Simulation summary

According to transition-state theory with Eckart tunneling on PBE0-D3(BJ)//ωB97X-D3(BJ), the gas-phase ligand exchange TaH3(CH3O)2 + AlH3 → TaH4(CH3O) + AlH2(CH3O) (remark: not checked against measurements; in ωB97M-V at 300 °C it's limited by the products' separation, so only an upper bound; overstated, as the saddle lies below the reactants; the pair may be trapped as a complex) has a base-10 logarithm of the limiting high-pressure rate constant k$_{∞}$ in cm³ molecule⁻¹ s⁻¹ at 100 °C of -18.3, a base-10 logarithm of the limiting high-pressure rate constant k$_{∞}$ in cm³ molecule⁻¹ s⁻¹ at 200 °C of -16.0, a base-10 logarithm of the limiting high-pressure rate constant k$_{∞}$ in cm³ molecule⁻¹ s⁻¹ at 300 °C of -14.5 and a base-10 logarithm of the limiting high-pressure rate constant k$_{∞}$ in cm³ molecule⁻¹ s⁻¹ at 400 °C of -13.4.
According to transition-state theory with Eckart tunneling on PW6B95-D3(BJ)//ωB97X-D3(BJ), the gas-phase abstraction Rh(EtCp)(chd) + H → Rh(cyclo[CH2CHCHCHCHCH])(EtCp) + H2 (chd: 1,3-cyclohexadiene) (remark: not checked against measurements) has a base-10 logarithm of the limiting high-pressure rate constant k$_{∞}$ in cm³ molecule⁻¹ s⁻¹ at 100 °C of -11.3, a base-10 logarithm of the limiting high-pressure rate constant k$_{∞}$ in cm³ molecule⁻¹ s⁻¹ at 200 °C of -11.1, a base-10 logarithm of the limiting high-pressure rate constant k$_{∞}$ in cm³ molecule⁻¹ s⁻¹ at 300 °C of -11.0 and a base-10 logarithm of the limiting high-pressure rate constant k$_{∞}$ in cm³ molecule⁻¹ s⁻¹ at 400 °C of -10.9.
According to transition-state theory with Eckart tunneling on ωB97M-V//ωB97X-D3(BJ), the reaction of MoO(OH)$_{2}$Cl$_{2}$ with H$_{2}$O to form MoO(OH)$_{3}$Cl and HCl in the gas phase (remark: this method missed its lab check on rates) has a base-10 logarithm of the limiting high-pressure rate constant k$_{∞}$ in cm³ molecule⁻¹ s⁻¹ at 100 °C of -14.9, a base-10 logarithm of the limiting high-pressure rate constant k$_{∞}$ in cm³ molecule⁻¹ s⁻¹ at 200 °C of -14.7, a base-10 logarithm of the limiting high-pressure rate constant k$_{∞}$ in cm³ molecule⁻¹ s⁻¹ at 300 °C of -14.5 and a base-10 logarithm of the limiting high-pressure rate constant k$_{∞}$ in cm³ molecule⁻¹ s⁻¹ at 400 °C of -14.3.
According to transition-state theory with Eckart tunneling on r2SCAN-D4//ωB97X-D3(BJ), the reaction of SiHCl$_{2}$N(CH$_{3}$)$_{2}$ with HCl to form SiCl$_{3}$N(CH$_{3}$)$_{2}$ and H$_{2}$ in the gas phase (remark: the same calculation in ωB97M-V missed its lab check on rates) has a base-10 logarithm of the limiting high-pressure rate constant k$_{∞}$ in cm³ molecule⁻¹ s⁻¹ at 100 °C of -32.2, a base-10 logarithm of the limiting high-pressure rate constant k$_{∞}$ in cm³ molecule⁻¹ s⁻¹ at 200 °C of -28.3, a base-10 logarithm of the limiting high-pressure rate constant k$_{∞}$ in cm³ molecule⁻¹ s⁻¹ at 300 °C of -25.7 and a base-10 logarithm of the limiting high-pressure rate constant k$_{∞}$ in cm³ molecule⁻¹ s⁻¹ at 400 °C of -23.8.
According to transition-state theory with Eckart tunneling on r2SCAN-D4//ωB97X-D3(BJ), the gas-phase protolysis Pt(MeCp)(CH3)3 + CH3C(O)OH → Pt(CH3C(O)O)(CH3)3 + MeCpH (MeCpH: 1-methylcyclopentadiene) (remark: the same calculation in ωB97M-V missed its lab check on rates; part of the path wasn't followed, so the barrier may be higher) has a base-10 logarithm of the limiting high-pressure rate constant k$_{∞}$ in cm³ molecule⁻¹ s⁻¹ at 100 °C of -21.2, a base-10 logarithm of the limiting high-pressure rate constant k$_{∞}$ in cm³ molecule⁻¹ s⁻¹ at 200 °C of -20.0, a base-10 logarithm of the limiting high-pressure rate constant k$_{∞}$ in cm³ molecule⁻¹ s⁻¹ at 300 °C of -19.1 and a base-10 logarithm of the limiting high-pressure rate constant k$_{∞}$ in cm³ molecule⁻¹ s⁻¹ at 400 °C of -18.5.
At the transition-state theory with Eckart tunneling on ωB97M-V//ωB97X-D3(BJ) (ωB97X-V for some structures) level, the gas-phase addition of SiH$_{4}$ to MoO$_{2}$(acac)2 giving Mo(SiH$_{3}$O)(acac)2(OH) (acac: acetylacetonate) (remark: not checked against measurements; needs a change of spin, so may be far slower; may be far slower at low pressure; a path in another spin may be far faster) shows a common logarithm of the limiting high-pressure second-order rate constant in cm³/(molecule·s) at 100 °C via the singlet pathway of -33.2, a common logarithm of the limiting high-pressure second-order rate constant in cm³/(molecule·s) at 200 °C via the singlet pathway of -29.2, a common logarithm of the limiting high-pressure second-order rate constant in cm³/(molecule·s) at 300 °C via the singlet pathway of -26.6 and a common logarithm of the limiting high-pressure second-order rate constant in cm³/(molecule·s) at 400 °C via the singlet pathway of -24.6.
According to transition-state theory with Eckart tunneling on PW6B95-D3(BJ)//ωB97X-D3(BJ), the gas-phase oxidative addition Ir(hfac)(CO) + N2H4 → Ir(hfac)(NH2)2(CO) (hfac: hexafluoroacetylacetonate) (remark: the same calculation in ωB97M-V missed its lab check on rates; spin-contaminated; overstated, as the saddle lies below the reactants; may be far slower at low pressure) has a base-10 logarithm of the limiting high-pressure rate constant k$_{∞}$ in cm³ molecule⁻¹ s⁻¹ at 100 °C of -13.0, a base-10 logarithm of the limiting high-pressure rate constant k$_{∞}$ in cm³ molecule⁻¹ s⁻¹ at 200 °C of -13.3, a base-10 logarithm of the limiting high-pressure rate constant k$_{∞}$ in cm³ molecule⁻¹ s⁻¹ at 300 °C of -13.5 and a base-10 logarithm of the limiting high-pressure rate constant k$_{∞}$ in cm³ molecule⁻¹ s⁻¹ at 400 °C of -13.6.
According to transition-state theory with Eckart tunneling on ωB97M-V//ωB97X-D3(BJ), the gas-phase oxidative addition of CH$_{3}$OH to MoI$_{4}$ to form MoH(CH$_{3}$O)I$_{4}$ (remark: this method missed its lab check on rates; spin-contaminated; needs a change of spin, so may be far slower; may be far slower at low pressure; a path in another spin may be far faster) has a common logarithm of the limiting high-pressure second-order rate constant in cm³/(molecule·s) at 100 °C via the singlet pathway of -42.4, a common logarithm of the limiting high-pressure second-order rate constant in cm³/(molecule·s) at 200 °C via the singlet pathway of -36.3, a common logarithm of the limiting high-pressure second-order rate constant in cm³/(molecule·s) at 300 °C via the singlet pathway of -32.3 and a common logarithm of the limiting high-pressure second-order rate constant in cm³/(molecule·s) at 400 °C via the singlet pathway of -29.4.
According to transition-state theory with Eckart tunneling on r2SCAN-D4//ωB97X-D3(BJ), the gas-phase oxidative addition Mo(EtCp)2 + CH3CH2I → Mo(C2H5)(EtCp)2I (remark: the same calculation in ωB97M-V missed its lab check on rates; needs a change of spin, so may be far slower; may be far slower at low pressure; a path in another spin may be far faster; backside and radical paths weren't searched) has a common logarithm of the limiting high-pressure second-order rate constant in cm³/(molecule·s) at 100 °C via the singlet pathway of -22.4, a common logarithm of the limiting high-pressure second-order rate constant in cm³/(molecule·s) at 200 °C via the singlet pathway of -21.3, a common logarithm of the limiting high-pressure second-order rate constant in cm³/(molecule·s) at 300 °C via the singlet pathway of -20.5 and a common logarithm of the limiting high-pressure second-order rate constant in cm³/(molecule·s) at 400 °C via the singlet pathway of -20.0.
At the transition-state theory with Eckart tunneling on PW6B95-D3(BJ)//ωB97X-D3(BJ) level, the bimolecular gas-phase exchange AlHF$_{2}$ + SiH$_{4}$ → AlH$_{2}$F + SiH$_{3}$F (remark: not checked against measurements) shows a base-10 logarithm of the limiting high-pressure rate constant k$_{∞}$ in cm³ molecule⁻¹ s⁻¹ at 100 °C of -19.7, a base-10 logarithm of the limiting high-pressure rate constant k$_{∞}$ in cm³ molecule⁻¹ s⁻¹ at 200 °C of -18.2, a base-10 logarithm of the limiting high-pressure rate constant k$_{∞}$ in cm³ molecule⁻¹ s⁻¹ at 300 °C of -17.3 and a base-10 logarithm of the limiting high-pressure rate constant k$_{∞}$ in cm³ molecule⁻¹ s⁻¹ at 400 °C of -16.6.
At the transition-state theory with Eckart tunneling on PBE0-D3(BJ)//ωB97X-D3(BJ) level, the gas-phase protolysis TaCp(CO)4 + HCl → TaCl(CO)4 + CpH (remark: the same calculation in ωB97M-V missed its lab check on rates) shows a base-10 logarithm of the limiting high-pressure rate constant k$_{∞}$ in cm³ molecule⁻¹ s⁻¹ at 100 °C of -34.5, a base-10 logarithm of the limiting high-pressure rate constant k$_{∞}$ in cm³ molecule⁻¹ s⁻¹ at 200 °C of -30.0, a base-10 logarithm of the limiting high-pressure rate constant k$_{∞}$ in cm³ molecule⁻¹ s⁻¹ at 300 °C of -27.1 and a base-10 logarithm of the limiting high-pressure rate constant k$_{∞}$ in cm³ molecule⁻¹ s⁻¹ at 400 °C of -25.0.
At the transition-state theory with Eckart tunneling on PBE0-D3(BJ)//ωB97X-D3(BJ) level, the gas-phase protonolysis of the Rh–Cp bond in CpRh(CO)2 by PH$_{3}$, giving Rh(PH$_{2}$)(CO)$_{2}$ + CpH (remark: the same calculation in ωB97M-V missed its lab check on rates) shows a base-10 logarithm of the limiting high-pressure rate constant k$_{∞}$ in cm³ molecule⁻¹ s⁻¹ at 100 °C of -26.3, a base-10 logarithm of the limiting high-pressure rate constant k$_{∞}$ in cm³ molecule⁻¹ s⁻¹ at 200 °C of -22.6, a base-10 logarithm of the limiting high-pressure rate constant k$_{∞}$ in cm³ molecule⁻¹ s⁻¹ at 300 °C of -20.8 and a base-10 logarithm of the limiting high-pressure rate constant k$_{∞}$ in cm³ molecule⁻¹ s⁻¹ at 400 °C of -19.7.
At the transition-state theory with Eckart tunneling on r2SCAN-D4//ωB97X-D3(BJ) level, the gas-phase protolysis Ti(CH3)2Cp2 + HI → Ti(CH3)2CpI + CpH (remark: the same calculation in ωB97M-V missed its lab check on rates) shows a base-10 logarithm of the limiting high-pressure rate constant k$_{∞}$ in cm³ molecule⁻¹ s⁻¹ at 100 °C of -28.7, a base-10 logarithm of the limiting high-pressure rate constant k$_{∞}$ in cm³ molecule⁻¹ s⁻¹ at 200 °C of -25.4, a base-10 logarithm of the limiting high-pressure rate constant k$_{∞}$ in cm³ molecule⁻¹ s⁻¹ at 300 °C of -23.3 and a base-10 logarithm of the limiting high-pressure rate constant k$_{∞}$ in cm³ molecule⁻¹ s⁻¹ at 400 °C of -21.8.
According to transition-state theory with Eckart tunneling on r2SCAN-D4//ωB97X-D3(BJ), gas-phase protolytic ligand exchange between RhCl(PF₃)₂ and (CH₃)₂NNH₂ forming Rh(CH₃N(CH₃)NH)(PF₃)₂ and HCl (remark: the same calculation in ωB97M-V missed its lab check on rates; overstated, as the saddle lies below the reactants; the pair may be trapped as a complex) has a base-10 logarithm of the limiting high-pressure rate constant k$_{∞}$ in cm³ molecule⁻¹ s⁻¹ at 100 °C of -9.5, a base-10 logarithm of the limiting high-pressure rate constant k$_{∞}$ in cm³ molecule⁻¹ s⁻¹ at 200 °C of -9.8, a base-10 logarithm of the limiting high-pressure rate constant k$_{∞}$ in cm³ molecule⁻¹ s⁻¹ at 300 °C of -10.7 and a base-10 logarithm of the limiting high-pressure rate constant k$_{∞}$ in cm³ molecule⁻¹ s⁻¹ at 400 °C of -11.5.
According to transition-state theory with Eckart tunneling on PW6B95-D3(BJ)//ωB97X-D3(BJ), the bimolecular gas-phase exchange RhF$_{6}$ + TiCl$_{4}$ → RhClF$_{5}$ + TiCl$_{3}$F (remark: not checked against measurements; in ωB97M-V at 300 °C it's limited by collisions, so only an upper bound; overstated, as the saddle lies below the reactants; the pair may be trapped as a complex) has a base-10 logarithm of the limiting high-pressure rate constant k$_{∞}$ in cm³ molecule⁻¹ s⁻¹ at 100 °C of -9.7, a base-10 logarithm of the limiting high-pressure rate constant k$_{∞}$ in cm³ molecule⁻¹ s⁻¹ at 200 °C of -9.6, a base-10 logarithm of the limiting high-pressure rate constant k$_{∞}$ in cm³ molecule⁻¹ s⁻¹ at 300 °C of -9.6 and a base-10 logarithm of the limiting high-pressure rate constant k$_{∞}$ in cm³ molecule⁻¹ s⁻¹ at 400 °C of -9.6.
According to transition-state theory with Eckart tunneling on PW6B95-D3(BJ)//ωB97X-D3(BJ), gas-phase silyl group transfer between WOCl$_{4}$ and Si$_{2}$Cl$_{6}$ producing WO(SiCl$_{3}$)Cl$_{3}$ and SiCl$_{4}$ (remark: not checked against measurements) has a base-10 logarithm of the limiting high-pressure rate constant k$_{∞}$ in cm³ molecule⁻¹ s⁻¹ at 100 °C of -41.2, a base-10 logarithm of the limiting high-pressure rate constant k$_{∞}$ in cm³ molecule⁻¹ s⁻¹ at 200 °C of -35.8, a base-10 logarithm of the limiting high-pressure rate constant k$_{∞}$ in cm³ molecule⁻¹ s⁻¹ at 300 °C of -32.3 and a base-10 logarithm of the limiting high-pressure rate constant k$_{∞}$ in cm³ molecule⁻¹ s⁻¹ at 400 °C of -29.8.
At the transition-state theory with Eckart tunneling on PBE0-D3(BJ)//ωB97X-D3(BJ) level, PtF$_{6}$ + HN(CH$_{3}$)$_{2}$ → Pt(N(CH$_{3}$)$_{2}$)F$_{5}$ + HF (protonolysis, gas phase) (remark: the same calculation in ωB97M-V missed its lab check on rates; in ωB97M-V at 300 °C it's limited by collisions, so only an upper bound; needs a change of spin, so may be far slower; overstated, as the saddle lies below the reactants; strong spin-orbit coupling is left out) shows a log₁₀ k$_{∞}$ at 100 °C (triplet PES, k$_{∞}$ in cm³ molec⁻¹ s⁻¹) of -9.5, a log₁₀ k$_{∞}$ at 200 °C (triplet PES, k$_{∞}$ in cm³ molec⁻¹ s⁻¹) of -9.4, a log₁₀ k$_{∞}$ at 300 °C (triplet PES, k$_{∞}$ in cm³ molec⁻¹ s⁻¹) of -9.4 and a log₁₀ k$_{∞}$ at 400 °C (triplet PES, k$_{∞}$ in cm³ molec⁻¹ s⁻¹) of -9.3.
According to transition-state theory with Eckart tunneling on r2SCAN-D4//ωB97X-D3(BJ), the bimolecular gas-phase exchange RuHCl$_{3}$ + SiH$_{4}$ → RuH$_{2}$Cl$_{2}$ + SiH$_{3}$Cl (remark: not checked against measurements; a ground state's spin is unsure; spin-contaminated; needs a change of spin, so may be far slower; a path in another spin may be far faster) has a common logarithm of the limiting high-pressure second-order rate constant in cm³/(molecule·s) at 100 °C via the singlet pathway of -12.7, a common logarithm of the limiting high-pressure second-order rate constant in cm³/(molecule·s) at 200 °C via the singlet pathway of -12.8, a common logarithm of the limiting high-pressure second-order rate constant in cm³/(molecule·s) at 300 °C via the singlet pathway of -12.9 and a common logarithm of the limiting high-pressure second-order rate constant in cm³/(molecule·s) at 400 °C via the singlet pathway of -12.9.
At the transition-state theory with Eckart tunneling on PW6B95-D3(BJ)//ωB97X-D3(BJ) level, the reaction of Pt(NH$_{2}$)$_{3}$F$_{3}$ with NH$_{3}$ to form Pt(NH$_{2}$)$_{4}$F$_{2}$ and HF in the gas phase (remark: the same calculation in ωB97M-V missed its lab check on rates; spin-contaminated; part of the path wasn't followed, so the barrier may be higher) shows a base-10 logarithm of the limiting high-pressure rate constant k$_{∞}$ in cm³ molecule⁻¹ s⁻¹ at 100 °C of -23.5, a base-10 logarithm of the limiting high-pressure rate constant k$_{∞}$ in cm³ molecule⁻¹ s⁻¹ at 200 °C of -21.7, a base-10 logarithm of the limiting high-pressure rate constant k$_{∞}$ in cm³ molecule⁻¹ s⁻¹ at 300 °C of -20.4 and a base-10 logarithm of the limiting high-pressure rate constant k$_{∞}$ in cm³ molecule⁻¹ s⁻¹ at 400 °C of -19.6.
At the transition-state theory with Eckart tunneling on PBE0-D3(BJ)//ωB97X-D3(BJ) level, the gas-phase ligand exchange Pt(MeCp)(CH3)3 + SiH(CH3)3 → PtH(MeCp)(CH3)2 + Si(CH3)4 (remark: not checked against measurements; part of the path wasn't followed, so the barrier may be higher; a far lower saddle may exist; another path may be far faster) shows a base-10 logarithm of the limiting high-pressure rate constant k$_{∞}$ in cm³ molecule⁻¹ s⁻¹ at 100 °C of -39.9, a base-10 logarithm of the limiting high-pressure rate constant k$_{∞}$ in cm³ molecule⁻¹ s⁻¹ at 200 °C of -35.0, a base-10 logarithm of the limiting high-pressure rate constant k$_{∞}$ in cm³ molecule⁻¹ s⁻¹ at 300 °C of -31.7 and a base-10 logarithm of the limiting high-pressure rate constant k$_{∞}$ in cm³ molecule⁻¹ s⁻¹ at 400 °C of -29.3.
According to transition-state theory with Eckart tunneling on PW6B95-D3(BJ)//ωB97X-D3(BJ), the gas-phase ligand exchange Ir(acac)(cod) + TiCl4 → Ir(cod)Cl + Ti(acac)Cl3 (acac: acetylacetonate, cod: 1,5-cyclooctadiene) (remark: not checked against measurements; overstated, as the saddle lies below the reactants) has a base-10 logarithm of the limiting high-pressure rate constant k$_{∞}$ in cm³ molecule⁻¹ s⁻¹ at 100 °C of -14.4, a base-10 logarithm of the limiting high-pressure rate constant k$_{∞}$ in cm³ molecule⁻¹ s⁻¹ at 200 °C of -14.7, a base-10 logarithm of the limiting high-pressure rate constant k$_{∞}$ in cm³ molecule⁻¹ s⁻¹ at 300 °C of -14.9 and a base-10 logarithm of the limiting high-pressure rate constant k$_{∞}$ in cm³ molecule⁻¹ s⁻¹ at 400 °C of -15.1.
At the transition-state theory with Eckart tunneling on ωB97M-V//ωB97X-D3(BJ) level, the gas-phase protolysis TaCp(CO)4 + HBr → TaBr(CO)$_{4}$ + CpH (remark: this method missed its lab check on rates) shows a base-10 logarithm of the limiting high-pressure rate constant k$_{∞}$ in cm³ molecule⁻¹ s⁻¹ at 100 °C of -33.5, a base-10 logarithm of the limiting high-pressure rate constant k$_{∞}$ in cm³ molecule⁻¹ s⁻¹ at 200 °C of -29.3, a base-10 logarithm of the limiting high-pressure rate constant k$_{∞}$ in cm³ molecule⁻¹ s⁻¹ at 300 °C of -26.6 and a base-10 logarithm of the limiting high-pressure rate constant k$_{∞}$ in cm³ molecule⁻¹ s⁻¹ at 400 °C of -24.6.
At the transition-state theory with Eckart tunneling on PBE0-D3(BJ)//ωB97X-D3(BJ) level, the gas-phase oxidative addition WCp2 + H2S → WHCp2(SH) (remark: the same calculation in ωB97M-V missed its lab check on rates; part of the path wasn't followed, so the barrier may be higher; needs a change of spin, so may be far slower; may be far slower at low pressure; a path in another spin may be far faster; strong spin-orbit coupling is left out) shows a log₁₀ k$_{∞}$ at 100 °C (triplet PES, k$_{∞}$ in cm³ molec⁻¹ s⁻¹) of -15.8, a log₁₀ k$_{∞}$ at 200 °C (triplet PES, k$_{∞}$ in cm³ molec⁻¹ s⁻¹) of -15.2, a log₁₀ k$_{∞}$ at 300 °C (triplet PES, k$_{∞}$ in cm³ molec⁻¹ s⁻¹) of -14.8 and a log₁₀ k$_{∞}$ at 400 °C (triplet PES, k$_{∞}$ in cm³ molec⁻¹ s⁻¹) of -14.4.
According to transition-state theory with Eckart tunneling on PW6B95-D3(BJ)//ωB97X-D3(BJ), the gas-phase abstraction Al(C2H5)3 + NH2 → Al(C2H4)(C2H5)2 + NH3 (remark: in ωB97M-V at 300 °C it's limited by collisions, so only an upper bound; overstated, as the saddle lies below the reactants) has a base-10 logarithm of the limiting high-pressure rate constant k$_{∞}$ in cm³ molecule⁻¹ s⁻¹ at 100 °C of -9.2, a base-10 logarithm of the limiting high-pressure rate constant k$_{∞}$ in cm³ molecule⁻¹ s⁻¹ at 200 °C of -9.2, a base-10 logarithm of the limiting high-pressure rate constant k$_{∞}$ in cm³ molecule⁻¹ s⁻¹ at 300 °C of -9.1 and a base-10 logarithm of the limiting high-pressure rate constant k$_{∞}$ in cm³ molecule⁻¹ s⁻¹ at 400 °C of -9.1.